CH₄N₂O [Pnma] / r2SCAN+D3(BJ) / direction-averaged hole mass mh (harmonic mean) 2.872 mₑ
Cd₄OS₃ [Pmn2₁] / LAK / direction-averaged hole mass mh (harmonic mean) 0.470 mₑ